First-principles data

Compound  Symmetry  Functional  Result  experimental value
LuCoSi3  Cmmm  r²SCAN  density 6.77 g cm⁻³; cohesion energy 5.21 eV per atom; density of states at the Fermi level 0.44 per eV per atom  -
Li3BiSe3  R3c  r2SCAN+rVV10  density 4.93 g cm⁻³; ΔE vs. competing phases 63 meV/atom; cohesion energy 3.23 eV per atom  -
Y3H2S3  I4/mmm  r2SCAN+rVV10  density 4.27 g cm⁻³; ΔE vs. competing phases 110 meV/atom; cohesion energy 5.20 eV per atom; density of states at the Fermi level 0.40 per eV per atom  -
LiNbWO6  R3  r²SCAN  density 5.99 g cm⁻³  -
Li2MgRu  Fm-3m  r²SCAN  density 4.07 g cm⁻³; density of states at the Fermi level 0.589 per eV per atom  -
CaHg2Cl6  C2/m  r2SCAN+rVV10  density 4.40 g cm⁻³; ΔE vs. competing phases 19 meV/atom; cohesion energy 2.77 eV per atom  -
Rh3Te4  C2/m  r²SCAN  density 8.75 g cm⁻³; ΔE vs. competing phases -11 meV/atom; cohesion energy 4.06 eV per atom; density of states at the Fermi level 0.41 per eV per atom  -
ScZrN  I4_1md  r²SCAN  density 5.14 g cm⁻³; cohesion energy 6.21 eV per atom; density of states at the Fermi level 0.518 per eV per atom  -
NaZnN  P6_3/mmc  rev-vdW-DF2  density 4.10 g cm⁻³; density of states at the Fermi level 0.012 per eV per atom  -
NaTaO2  P63/mmc  r²SCAN  density 9.05 g cm⁻³; ΔE vs. competing phases 17 meV/atom; cohesion energy 6.12 eV per atom  -
ReAuP4  C2/m  r²SCAN  density 8.18 g cm⁻³; cohesion energy 4.31 eV per atom; density of states at the Fermi level 0.022 per eV per atom  -
epsilon-niobium mononitride  -  r²SCAN  density 8.25 g cm⁻³; ΔE vs. competing phases -99 meV/atom; cohesion energy 6.94 eV per atom; density of states at the Fermi level 0.13 per eV per atom  NbN (cubic, Fm-3m): density = 8.47 g/cm³ (298 K); NbN (phase not stated): cohesive energy = 347 kcal/mol